First-principles data

Q: What does r2SCAN+rVV10 give for Li2BaTiSe4 (lithium barium titanium selenide) (No. 121)?
A: The average volume per atom is 26 Å3/atom.

Task: estimate the r2SCAN+rVV10 result for C28H32Cl2MnN8O2 (No. 2).
Answer: CBM effective mass 4.90 m_0

Task: estimate the r2SCAN+rVV10 result for Y5AuTe4 (I4/m).
Answer: heat of formation -1.5 eV/atom

Task: estimate the r²SCAN result for HfPdAgZn intermetallic (No. 216).
Answer: heat of formation -0.3 eV/atom

Q: What does r2SCAN+U give for Ba3Fe2GaO9 (barium iron gallium oxide) (No. 164)?
A: The average volume per atom is 12 Å3/atom.

Q: What does r²SCAN give for Nb3CS3 (P21/m)?
A: The average net Bader charge per Nb atom is 1.65 e, the average net Bader charge per C atom is -1.91 e and the average net Bader charge per S atom is -1.01 e.

Q: What does r²SCAN give for MoIr2Si3 (molybdenum iridium silicide) (No. 26)?
A: The unscreened intraband plasma energy is 3.30 eV, the minimum unscreened plasma energy over polarizations is 1.93 eV, the energy of the lowest plasmon mode is 22.27 eV, the fraction of incident sunlight absorbed by an opaque specimen is 50 %, the visible light transmittance of a 10 nm film is 34 % and the hyperbolic bandwidth is 0.00 eV.

Task: estimate the r2SCAN+U+rVV10 result for CrF3·2H2O (No. 14).
Answer: hole effective mass along a 15 m_0